First-principles data

DFT (r2SCAN) gives potassium germyl (space group #62) a hole mass (along c) of 0.97 m_e, a hole mass (along b) of 2.7 m_e and a hole mass (along a) of 21 m_e. DFT (r2SCAN) gives YZr₂Zn₆ (space group #191) an electrons per atom (filled shells, Y 4d) of 2.7, a band centre from the Fermi level (filled shells, Y 4d) of -2.07 eV, an electrons per atom (filled shells, Zr 4d) of 3.6, a band centre from the Fermi level (filled shells, Zr 4d) of -1.58 eV, an electrons per atom (filled shells, Zn 3d) of 9.9 and a band centre from the Fermi level (filled shells, Zn 3d) of -7.21 eV. r2SCAN+rVV10 shifted to the HSE06 gap gives C₈H₁₃NO₅S (space group #36) an onset of direct absorption at 1 per μm of 4.96 eV, a theoretical onset above band gap of 0.07 eV, an onset of direct absorption at 10 per μm of 5.38 eV, a direct absorption at 589 nm of 0.00 per μm and an efficiency of an ideal solar cell 0.5 μm thick by direct absorption of 0.0 %. r2SCAN+rVV10 gives TlPbPS4 (space group Pnma) an electron mass (along c) of 0.50 m_e, an electron mass (along b) of 0.53 m_e and an electron mass (along a) of 0.60 m_e. DFT (r2SCAN) predicts that RbNaAl2Si2 (space group P4mm) has a volume of 25.1 Å³ per atom. r2SCAN+U gives CsMo₃O₈ (space group #164) a hole mass (in the ab plane) of 1.9 m_e. DFT (r2SCAN) predicts that HfFe₂P₂ (space group #139) has an interband ε2 (3 eV) of 12 and an interband ε2 (5 eV) of 11. DFT (r2SCAN) predicts that Li2Mg3F8 (space group Cmce) has a nearest neighbours (Li–F) of 1.85 Å and a nearest neighbours (Mg–F) of 1.94 Å. DFT (r2SCAN) predicts that Ni₅CuZn₆ (space group #65) (remark: elastically unstable) has a density of 8.86 g/cm³. DFT (r2SCAN) gives Nb₆NiPd (space group #139) a resistivity times mean free path along worst axis of 13.4 ×10⁻¹⁶ Ω m². DFT (r2SCAN) gives ScPd₆Cu (space group #123) an energy of formation of -0.45 eV per atom. DFT (r2SCAN) predicts that K2B12H12 (space group Fm-3) has a field gradient Vzz (K) of 0.00 ×10²¹ V/m², a field gradient Vzz (B) of -0.74 ×10²¹ V/m², a field gradient's asymmetry (B) of 0.09, a quadrupole coupling size (B) of 0.726 MHz, a highest NQR line (B) of 0.363 MHz and a field gradient Vzz (H) of 1.96 ×10²¹ V/m². r2SCAN+rVV10 gives SrInSnBi (space group Pmmm) a quadrupole coupling size (Bi) of 503 MHz and a highest NQR line (Bi) of 82.1 MHz. hybrid DFT (HSE06) predicts that AlSiO₃ (space group #162) has a theoretical band gap of 6.82 eV. DFT (r2SCAN) gives Sc2CuAg3 (space group P4mm) a permittivity at 633 nm (ε1) of 4.6 and a permittivity at 633 nm (ε2) of 18. DFT (r2SCAN) gives BaCdAsF (space group #129) a mean electron mass of 0.27 electron masses.